Within r2SCAN, ZrTi2Rh4As4 (Pm, no. 6) is found to have a nearest-neighbour bond length d(Rh–As) of 2.39 angstrom, a nearest-neighbour bond length d(Ti–As) of 2.54 angstrom and a nearest-neighbour bond length d(Zr–As) of 2.77 angstrom.